Computed values

When a surface Zn atom (bonded to 3 O, and to Cl of the adsorbate; level with the adsorbate-free surface's top heavy atom; one of 3 alike) beside the adsorbed product of the step SiCl3* → SiCl2* + Cl* (earlier: Si2Cl6 dissociates at its bond to SiCl3; SiCl3 = trichlorosilyl) on bare (10-10) facet of hexagonal wurtzite ZnO (coverage 0.75 per nm²) is calculated with r2SCAN ΔSCF on r2SCAN+rVV10 geometries (remark: its lab check passed, but had no case like this; the product may have lower forms), the core-level Zn 2p3/2 binding-energy shift (relative to the substrate's own line) is 0.25 eV, the initial-state part of the Zn 2p3/2 shift (relative to the substrate's own line) is 0.17 eV and the final-state (screening) part of the Zn 2p3/2 shift (relative to the substrate's own line) is 0.08 eV.